With PBEsol, we obtain for a SnS-type PbSnSSe monolayer in which Sn and S sit on the upper side and Pb and Se on the lower side (with the off-centring along the diagonal, lattice relaxed independently) (remark: not checked against measurements) a ΔE vs. the polar structure of 6.80 meV per 4-atom cell. Calculations on monolayer GeSe in the SnS structure (at -2% biaxial strain, in a form that is relaxed from a start with the two planes slid opposite ways, and the metals close together between the chalcogens, on the polar form's lattice) with PBEsol (remark: not checked against measurements) yield a ΔE vs. the polar structure of 89.73 meV per 4-atom cell.